Calculated properties

With r2SCAN+rVV10, we obtain for C12H11ClN4O2Pd in C2/m a splitting of the top two valence bands of 0.56 eV.